Computed values

cubic BaCl₂ was studied in r2SCAN+rVV10, where its phonon cutoff frequency equals 210 cm⁻¹, its maximum ωLO(Γ) equals 210 cm⁻¹, its mean phonon frequency equals 125 cm⁻¹, its equivalent Debye temperature for the first phonon frequency moment equals 241 K, its largest phonon DOS gap equals 0 cm⁻¹ and its ZPVE equals 23.3 meV atom⁻¹.